Formula	Symmetry	Method	Formation energy [eV per atom]
Rh₂Ge₃	P6₃/mmc	DFT (r2SCAN)	-0.35